First-principles data

According to ωB97M-V//PBE0-D3(BJ), gaseous NbF5 (partial pressure 10 Pa in 100 Pa of N2) (remark: not checked against measurements) has a log10 of the equilibrium fraction of formula units that are monomers (100 °C) of -0.6, a log10 of the equilibrium fraction of formula units that are monomers (200 °C) of 0.0, a log10 of the equilibrium fraction of formula units that are monomers (300 °C) of 0.0 and a log10 of the equilibrium fraction of formula units that are monomers (400 °C) of 0.0.